## BaIn3Bi (space group No. 42)
DFT-HSE06 results
density of states within about 0.4 eV of the Fermi level: 0.378 states/eV per atom